Computed values

CNC(CH3)NCO adsorbed on the Ir(111) surface
functional: rev-vdW-DF2
remark: this method missed its lab check
formation energy relative to CH4(g), NH3(g), H2O(g) and H2(g): 4.84 eV